Calculated properties

We ran r2SCAN ΔSCF on r2SCAN+rVV10 geometries on a surface W atom (bonded to 2 O and 10 W, and to F of the adsorbate; 1.2 Å below the adsorbate-free surface's top heavy atom) beside reacted MoF6 (split into F5Mo (on O and W) and F (on W)) on O(2×1)/W(110) with threefold-hollow adsorption at θ_O = 0.5 (coverage 0.88 per nm²) (remark: its lab check passed, but had no case like this; other products may be lower) and found that its binding energy of the W 4f7/2 photoemission line (zero at the Fermi level, calibrated using one measured line) is 31.83 eV, its W 4f7/2 core-level shift with respect to the substrate line is 0.44 eV, its initial-state part of BE(W 4f7/2) − BE(substrate W 4f7/2) is 0.60 eV and its final-state (screening) contribution to the W 4f7/2 binding energy shift from the substrate line is -0.16 eV.